{"compound": "ZnCuAgSiTe₄", "space_group": "I-4, #82", "method": "DFT-r2SCAN", "formation energy per atom [eV per atom]": -0.21}
{"compound": "Be₄RuMn", "space_group": "F-43m, #216", "method": "DFT-r2SCAN", "formation energy per atom [eV per atom]": -0.40}
{"compound": "FeSn23Ge8Te32", "space_group": "Cm", "method": "r²SCAN+rVV10", "formation energy per atom [eV per atom]": -0.19}
{"compound": "Mg2HgCdS4", "space_group": "I-42m", "method": "DFT-PBEsol", "formation energy per atom [eV per atom]": -0.91}
{"compound": "Ga₄SiC₄", "space_group": "P6₃mc, #186", "method": "r²SCAN+rVV10", "formation energy per atom [eV per atom]": 0.34}
{"compound": "Mo₈Zr₇MnO₃₂", "space_group": "P1, #1", "method": "r²SCAN+U", "formation energy per atom [eV per atom]": -2.76}
{"compound": "SnHgCu₂Te₂Se₂", "space_group": "C2, #5", "method": "r²SCAN+rVV10", "formation energy per atom [eV per atom]": -0.23}
{"compound": "In₃Ni₂Ca₃", "space_group": "P-62m, #189", "method": "DFT-r2SCAN", "formation energy per atom [eV per atom]": -0.29}
{"compound": "SnPt₇Pd₈F₄₈", "space_group": "R-3, #148", "method": "r²SCAN0", "formation energy per atom [eV per atom]": -1.76}
{"compound": "TiScAs", "space_group": "P4/nmm, #129", "method": "DFT-PBEsol", "formation energy per atom [eV per atom]": -1.07}
{"compound": "wurtzite-stannite HgCu₂GeS₄", "method": "DFT-HSE06", "formation energy per atom [eV per atom]": -0.41}
{"compound": "Be₈TiSi₇As₄P₁₂", "space_group": "P1, #1", "method": "DFT-HSE06", "formation energy per atom [eV per atom]": -0.40}
{"compound": "PdSe (palladium(II) selenide)", "space_group": "P4₂/m, #84", "method": "DFT-r2SCAN", "formation energy per atom [eV per atom]": -0.39}
{"compound": "PtZr₃C", "space_group": "Cmcm, #63", "method": "DFT-HSE06", "formation energy per atom [eV per atom]": -0.97}
{"compound": "Ca₄Sb₃", "space_group": "I-43d, #220", "method": "r²SCAN+rVV10", "formation energy per atom [eV per atom]": -1.18}
{"compound": "Ba₄P₂O", "space_group": "Cmce, #64", "method": "r²SCAN+rVV10", "formation energy per atom [eV per atom]": -1.72}
{"compound": "Be₃Pd₂Ir", "space_group": "P4/mmm, #123", "method": "DFT-r2SCAN", "formation energy per atom [eV per atom]": -0.64}
{"compound": "Ti₅HfN₅", "space_group": "C2/m, #12", "method": "DFT-r2SCAN", "formation energy per atom [eV per atom]": -1.81}
{"compound": "Ga₂Zr₂Sc", "space_group": "P4/mbm, #127", "method": "DFT-r2SCAN", "formation energy per atom [eV per atom]": -0.62}
{"compound": "Ca24Co5AlO36", "space_group": "P-3", "method": "r²SCAN+U", "formation energy per atom [eV per atom]": -2.74}
{"compound": "Ru₂CoSc₃", "space_group": "Cmmm, #65", "method": "DFT-r2SCAN", "formation energy per atom [eV per atom]": -0.48}
{"compound": "Ni₃ScAs₂", "space_group": "C2/m, #12", "method": "DFT-r2SCAN", "formation energy per atom [eV per atom]": -0.69}
{"compound": "FeO (iron(II) oxide)", "space_group": "Immm, #71", "method": "r²SCAN+U", "formation energy per atom [eV per atom]": -1.41, "experiment": "FeO (wüstite, Fm-3m): formation enthalpy -272 kJ/mol (298.15 K, actual composition about Fe0.95O)"}
{"compound": "alpha-BaZn2As2", "space_group": "Pnma", "method": "r²SCAN+rVV10", "formation energy per atom [eV per atom]": -0.85}